Computed values

compound & case & theory & remark & result \\
\hline
[BiF2(OH)(H2O)2] species in an aqueous medium & distorted square pyramidal, S = 0 & ωB97M-V/SMD//B3LYP-D4 with no outer waters & - & intrinsic atomic orbital charge on Bi 1.82 e; mean intrinsic atomic orbital charge per F ligand -0.72 e; intrinsic atomic orbital charge on the hydroxide ligand -0.57 e; mean intrinsic atomic orbital charge per water ligand 0.09 e; intrinsic atomic orbital charge on the most positive H 0.427 e \\
methylated amorphous SiO2 with 2.8 Si-CH3/nm² and 1.4 OH/nm² (model of SiOCH) & butanethiol adsorbed, 1.45 nm² supercell, gas pressure 10 Pa & transition-state theory on optB88-vdW//r²SCAN+rVV10 & not checked against measurements; one patch of a glass that a learned potential made; the slab may have a lower form & log10 of the equilibrium fractional coverage by the intact molecule, ignoring reactions (250 °C) -4.4 \\
removal of one hydrogen atom from an isolated TaH2F molecule to leave TaHF & - & PBE0-D3(BJ)//ωB97X-D3(BJ) & not checked against measurements; a ground state's spin is unsure & bond dissociation energy at 0 K 3.21 eV \\
gas-phase EI fragmentation pathway SnFCl3 + e⁻ → SnFCl2 + Cl⁺ + 2e⁻ & - & r²SCAN-D4//ωB97X-D3(BJ) & not checked against measurements & thermochemical threshold energy at 0 K 16.51 eV \\
the gas-phase dissociative ionization e⁻ + ZnMe(OPh) → Zn(OPh) + CH3⁺ + 2 e⁻ & - & B2GP-PLYP-D3(BJ)//ωB97X-D3(BJ) & not checked against measurements & thermochemical threshold energy at 0 K 12.94 eV \\
the gas-phase dissociative ionization e⁻ + GeMe3(Me-amd) → GeMe3⁺ + Me-amd + 2 e⁻ & Me-amd: N,N'-dimethylacetamidinato & ωB97M-V//ωB97X-D3(BJ) & not checked against measurements & thermochemical threshold energy at 0 K 9.63 eV \\
gaseous Mo(iPrCp)H2 & name: dihydrido(isopropylcyclopentadienyl)molybdenum & ωB97M-V//ωB97X-D3(BJ) & - & change in the cation's energy on relaxing from the neutral's geometry (the cation is rearranged) -1.32 eV \\
Ru(0001), with a quarter layer of O in hcp hollows (2×2) & reaction MoF6 → MoF5* + F*, 1.01 nm² cell & r²SCAN+rVV10 & this method missed its lab check on barriers & activation barrier (from the adsorbed state) 0.05 eV; transition-state energy (relative to the separated reactants) -1.23 eV \\
Y-doped wurtzite Al0.75Sc0.25N with Y on 16.7% of cation sites & (0001) film, -1% epitaxial strain, one Al28Sc12Y8N48 SQS supercell & r²SCAN+rVV10 & - & effective coordination number of N 3.6; mean bond length of N 1.965 Å \\
gaseous IrO & name: iridium monoxide & binary-encounter-Bethe (BEB) theory on Hartree-Fock orbitals with an ωB97M-V threshold & not checked against measurements; Hartree-Fock's electronic state may differ from DFT's; a ground state's spin is unsure & peak total electron-impact ionization cross section 7.27 Å²; electron energy at the peak of the ionization cross section 79 eV \\
bare anatase TiO2(101) & surface O atom (bonded to 2 Ti, and to Hf of the adsorbate; level with the adsorbate-free surface's top heavy atom; one of 2 alike) beside the adsorbed product of the step HfCl3* → HfCl2* + Cl* (earlier: HfCl4 dissociates at its bond to Cl), coverage 0.86 per nm² & PBEsol ΔSCF on r²SCAN+rVV10 geometries & its lab check passed, but had no case like this; the product may have lower forms & core-level O 1s binding energy (from the vacuum level of the adsorbate-free surface, calibrated to one measured line) 536.14 eV; core-level O 1s binding-energy shift (relative to the substrate's own line) 0.47 eV \\
H-transfer step from adsorbed CH3NC to the Co(0001) surface, CH3NC* → CH2NC* + H* & - & r²SCAN+rVV10//rev-vdW-DF2 & not checked against measurements & reaction energy (each species adsorbed separately) 0.38 eV \\
NH2NH/W(110) adsorption system & - & RPBE//rev-vdW-DF2 & the same calculation in rev-vdW-DF2 missed its lab check & formation energy (against NH3(g) and H2(g)) 0.39 eV \\
AlN(10-10), with one NH2 on each top Al and one H on each top N & band of the N-H stretch of NH bonded to Al and Mo (one mode per cell) at the reacting site after the step N-H* + MoO2Cl2 → N-MoO2Cl* + HCl, 0.9 nm² cell & rev-vdW-DF2 & not checked against measurements; the product may have lower forms & infrared intensity (per cell, field normal to the surface) 0.0 km/mol \\
Lu-doped wurtzite AlN with Lu on 8.33% of cation sites & (0001) film, -3% epitaxial strain, one Al44Lu4N48 SQS supercell & PBEsol & not checked against measurements & longitudinal sound speed along c at open circuit 9.67 km/s \\
amorphous gallium zinc oxide with an atomic Ga:Zn ratio of 5:1 & O atom (bonded to 2 Ga and 2 Zn; 2.84 Å from the defect) at interstitial H (charge +1; as a hydroxyl; nearest metals Zn at 2.4 Å, Ga at 2.6 Å, Ga at 2.6 Å, Zn at 2.8 Å and Zn at 2.8 Å) & r2SCAN & not checked against measurements; a learned potential made the glass; without the cell's charged background, about 0.2 eV higher per unit of positive charge; with the core hole its sign may differ & initial-state O 1s binding-energy shift (relative to its element's mean in the defect-free film) -0.28 eV; initial-state O 1s binding-energy shift (relative to the same atom without the defect) 0.25 eV \\
clean Si(001)-(2×1) under +3.0% biaxial strain & reaction C (second layer) + Si (top layer) → C (top layer) + Si (second layer) (direct exchange between the top two layers; the two bonded atoms swap places directly, with no adatom or vacancy to help), A = 2.51 nm² per surface cell & RPBE//r²SCAN+rVV10 & not checked against measurements; a bare dimer is flat rather than buckled in some state; a structure isn't fully relaxed; its electronic state is in doubt; on this stretched face a flat dimer may be lower; the path was followed in a higher electronic state; the surface rearranged as it relaxed & activation barrier (from an intermediate) 1.42 eV; reverse barrier (from an intermediate) 1.94 eV \\
neutral Cl atom interacting with a neutral Br atom in vacuum & lowest-lying state found, unrestricted orbitals & scalar-relativistic r²SCAN & - & expectation value of S² (1.1 Å apart) 0.00; expectation value of S² (1.2 Å apart) 0.00; expectation value of S² (1.3 Å apart) 0.00; expectation value of S² (1.4 Å apart) 0.00; expectation value of S² (1.5 Å apart) 0.00; expectation value of S² (1.6 Å apart) 0.00 \\
aqueous Si–N bond cleavage by HF and H3O⁺ at a Si(OH)-NH corner site of the Si4(NH)6 cage model of silicon nitride (other corners H-terminated) & microsolvated by 3 additional H2O, c(preassociated etchant) = 1 mol/L, competing associative path, not the lowest path found & r²SCAN-D4/SMD//B3LYP-D4 & this method missed its lab check; ωB97M-V's Si-N barriers are far below those from measured etch rates & Gibbs energy barrier at 25 °C (largest rise from the reactants or any minimum reached first) 19.9 kJ/mol \\
gas-phase reaction TaEt5 → TaEt4 + Et & - & PBE0-D3(BJ) & - & bond dissociation enthalpy at 298 K 211.1 kJ/mol; reaction entropy at 298 K and 1 bar 239 J/(mol K) \\
gaseous Co(SiH3)(CO)2 & name: dicarbonyl(silyl)cobalt & B2GP-PLYP-D3(BJ)//ωB97X-D3(BJ) & not checked against measurements; a ground state's spin is unsure; spin-contaminated & adiabatic ionization energy (the cation is rearranged) 7.13 eV; adiabatic electron affinity 1.32 eV \\
rock salt-type Al0.83Sc0.17N:Gd (16.7% of cations) & relaxed lattice parameters and positions (zero stress), one Al32Sc8Gd8N48 SQS, no configurational averaging & r²SCAN+rVV10 & not checked against measurements & lattice constant a 4.336 Å \\
substitutional F at the O site in a-InGaZnO with In:Ga:Zn = 5:1:6 & O site coordinated by two Zn (1.99, 2.12 Å) and two In (2.05, 2.31 Å) in the pristine host & r2SCAN & a learned potential made the glass; not checked against measurements; one site in one model; in a larger cell the conduction band may take its electrons; includes a lasting rearrangement of the glass & transition level below conduction band (+1/-1) -1.38 eV \\
5-layer stack of WSe2 in AbA BaB CbC BcB CbC stacking & stacking listed bottom to top, anions in uppercase & rev-vdW-DF2 & not checked against measurements & calculated band gap 1.0 eV \\
clean Si(111)-2×2 with adatoms & reaction Si2H6(g) → SiH3* + SiH3* (dissociative adsorption; SiH3 goes to the Si adatom and SiH3 to the Si rest atom) at an adatom and the nearest rest atom (bare Si and bare Si), 1.54 nm² cell & RPBE//r²SCAN+rVV10 & r2SCAN+rVV10 missed its lab check on barriers & activation barrier (from the adsorbed state) 0.51 eV; transition-state energy (relative to the separated reactants) 0.71 eV; reverse barrier 2.19 eV; overall barrier (largest rise from any state to a later one) 0.71 eV \\
antipolar orthorhombic (Pbca) Hf0.5Zr0.5O2 with Nd on 12.5% of the cation sites and compensating vacancies on 3.12% of the O sites & stress-free, one quasi-random Hf14Zr14Nd4O62 cell & r²SCAN+rVV10 & not checked against measurements & shortest edge of the pseudocubic cell 5.087 Å; middle edge of the pseudocubic cell 5.150 Å; longest edge of the pseudocubic cell 5.281 Å \\
amorphous phase of In-Ga-Zn-O with 2:1:1 cation stoichiometry & In atom (bonded to 5 O; 3.54 Å from the defect) at an O vacancy holding two H (charge 0; as two H on metals; the missing O was bonded to 4 In; nearest metals In at 1.9 Å, In at 2.4 Å, In at 2.6 Å, In at 3.5 Å and In at 3.6 Å) & r2SCAN & such values missed their lab check, which had only other elements; a learned potential made the glass; includes a lasting rearrangement of the glass & quadrupole coupling C_Q of ¹¹⁵In -240 MHz; field-gradient asymmetry η 0.26 \\
Ba-alloyed SrTiO3 perovskite with 3 Ba on the Sr sublattice per 4 formula units & lowest arrangement found, (111) film clamped to the lattice of SrRuO3, space group Pm, pseudocubic axes a ≤ b ≤ c & r²SCAN+rVV10 & not checked against measurements; for one orientation of the dopants; the cell is polar, so this may be a frozen ferroelectric's response; omits the quantum motion that keeps real SrTiO3 non-polar; includes local shifts around the defects & ionic polarization from formal charges 17.6 μC/cm² \\
gas-phase dissociative ionization e⁻ + SiH3CH2SiH2Me → SiH3CH2SiHCH3 + H⁺ + 2 e⁻ & parent molecule: 1,3-disilabutane & PBE0-D3(BJ)//ωB97X-D3(BJ) & not checked against measurements & thermochemical threshold energy at 0 K 17.36 eV \\
[Pt(H2O)4]²⁺ + Cl⁻ = [PtCl(H2O)3]⁺ + H2O in aqueous solution & - & PBE0-D3(BJ)/SMD//B3LYP-D4 with no outer waters & the same calculation in ωB97M-V/SMD missed its lab check; the method's mean absolute error on like measurements is 8.8 log units & log10 of the binding constant at 25 °C 18.4 \\
polar dissociation of an isolated RuOBr2 molecule to RuOBr⁺ and Br⁻ by electron impact & - & PBE0-D3(BJ)//ωB97X-D3(BJ) & not checked against measurements; a ground state's spin is unsure & thermochemical threshold energy at 0 K 8.84 eV \\
low-density amorphous InGaZnO4 (5.53 g/cm³) & O atom (bonded to 1 In and 2 Zn; 3.83 Å from the defect) at interstitial H (charge +1; as a hydroxyl; nearest metals Ga at 2.5 Å, In at 2.7 Å, In at 2.7 Å, In at 2.8 Å and Zn at 3.1 Å) & r2SCAN & not checked against measurements; a learned potential made the glass; without the cell's charged background, about 0.2 eV higher per unit of positive charge; with the core hole its sign may differ & initial-state O 1s binding-energy shift (relative to its element's mean in the defect-free film) 0.11 eV; initial-state O 1s binding-energy shift (relative to the same atom without the defect) 0.06 eV \\